First-principles data

compound, space group, case, method, remark, result
SiC (carborundum), P6₃mc, "cleavage through a sheet of interstitial H in the (0001) plane, 4H polytype, H coverage 12.2 nm⁻² (1 per primitive surface cell), charge-neutral cell, cleaved between atomic planes spaced 1.89 Å apart, one face Si-terminated and the other C-terminated", r²SCAN, the guests by themselves already part the crystal, traction (at a rigid opening of 0.25 Å) 0.41 GPa; traction (at a rigid opening of 0.45 Å) 0.53 GPa; traction (at a rigid opening of 0.65 Å) 0.59 GPa; traction (at a rigid opening of 0.9 Å) 0.51 GPa; traction (at a rigid opening of 1.4 Å) 0.37 GPa; traction (at a rigid opening of 2.2 Å) 0.27 GPa
fluorine substituting for oxygen in amorphous Ga₂O₃, -, "on a threefold-coordinated O site with Ga neighbors at 1.82, 1.87 and 2.16 Å in the pristine host", HSE06 (relaxed in HSE06), a learned potential made the glass; not checked against measurements; one site in one model, transition level below conduction band (+1/-1) 0.02 eV
"ZrCl4 adsorbed on hydroxylated α-Al2O3(0001), with 15.3 bridging OH per nm²", -, "coverage 0.73 per nm², intact", r2SCAN+rVV10, -, "shortest bond from adsorbate Zr to surface O 2.23 Å; shortest hydrogen bond (O-H···Cl, from the surface's H to the acceptor) 2.20 Å; largest change in Zr-Cl bond length on adsorption 0.231 Å"
amorphous InGaZnO4 of low density (5.53 g/cm³), -, "O atom (bonded to 2 In, 1 Ga and 1 Zn; 3.38 Å from the defect) at interstitial H (charge -1; as a hydroxyl; nearest metals Zn at 2.4 Å, Zn at 2.5 Å, Zn at 2.6 Å, In at 3.3 Å and Ga at 3.4 Å)", r²SCAN, "such values missed their lab check; a learned potential made the glass; it may ionize in a larger cell; metals trap two of the electrons, and in HSE06 such forms are almost never as stable as charge +1; includes a lasting rearrangement of the glass", quadrupole coupling C_Q of ¹⁷O 2.54 MHz; field-gradient asymmetry η 0.68
the aqueous cleavage of the Si-C bond of SiF3-CH2SiH3 (a cluster model of SiC or SiCO) by HF2⁻, -, "3 further explicit waters, etchant at 1 mol/L, associative path", LC-ωPBE-D3(BJ)/SMD//B3LYP-D4, this method missed its lab check, Gibbs energy of the product complex relative to the separated reactants (25 °C) -81.5 kJ/mol
clean Ru(0001), -, "C atom (bonded to H and 2 C, and to 2 Ru of the surface) of intact adsorbed (benzene)(1,3-cyclohexadiene)ruthenium, surface coverage 0.99 nm⁻²", RPBE ΔSCF on r2SCAN+rVV10 geometries, "its lab check passed, but had no case like this; partly dissociated, with a bond stretched by over 18%; at best metastable, as a reacted form is lower", "core-level C 1s binding energy (from the Fermi level, calibrated to one measured line) 284.67 eV"
fluorinated anatase TiO₂(101) (10.3 F nm⁻²), -, "reaction Ti* + 4 F* + 3 HCl(g) → Ti vacancy + TiFCl3(g) + 3 HF(g) at a top Ti atom (originally bonded to 4 O and 2 F), cell area 1.16 nm²", HSE06-D3(BJ)//r2SCAN+rVV10, r2SCAN+rVV10 missed its lab check on which materials etch, overall reaction energy per atom removed 4.14 eV
"AlN(0001), with NH2 on three in four of the top Al atoms and NH3 on the rest", -, "dicarbonyl(methylcyclopentadienyl)(nitrosyl)molybdenum adsorbed, 1.00 nm² cell, gas at 10 Pa", transition-state theory on optB88-vdW//r2SCAN+rVV10, not checked against measurements; the polar slab has an unscreened field, "log10 of the equilibrium fractional coverage by the intact molecule, ignoring reactions (250 °C) -6.7"
ScF₃(100) at its fivefold site, -, "reaction Sc* + 3 F* + 2 Hacac(g) → Sc vacancy + ScF(acac)2(g) + 2 HF(g) at a top Sc atom (originally bonded to 5 F), cell area 1.62 nm²", ωB97M-V//r2SCAN+rVV10, r2SCAN+rVV10 missed its lab check on which materials etch; the vacancy's form may be peculiar to r2SCAN+rVV10, overall reaction energy per atom removed 4.13 eV
SiCl₄ adsorbed on amorphous HfO₂ with 6.7 F per nm², -, "non-dissociative adsorption, θ = 0.84 nm⁻²", RPBE-D3//r2SCAN+rVV10, "not checked against measurements; one small patch, and a learned potential made the glass; the surface is metastable, as it has a lower form; at best metastable, as a reacted form is lower in r2SCAN+rVV10", adsorption energy (negative if bound) -0.64 eV
In–N bond cleavage by aqueous H₃PO₄ in [In(OH)₃–NH₂]⁻ (a cluster model of InN in alkaline solution), -, "3 additional explicit H₂O, etchant at 1 mol L⁻¹, path starting with binding of the new group at the metal center", PBE0-D3(BJ)/SMD//B3LYP-D4, "this method missed its lab check; the metal has fewer neighbors than in many solids, so may react far more easily than its film; the metal may hold too few waters; ωB97M-V's barriers on metals are below measured ones", "Gibbs energy barrier at 25 °C (largest rise from the reactants or any minimum reached first) 48.2 kJ/mol; log10 of the Eyring rate per bond in s⁻¹ (25 °C, 1 mol/L of etchant) 4.4"
elementary step CHOH* → HCO* + H* at the N/Ti-terminated (100) surface of TiN, -, -, optB88-vdW//rev-vdW-DF2, not checked against measurements, reaction energy (each species adsorbed separately) -0.14 eV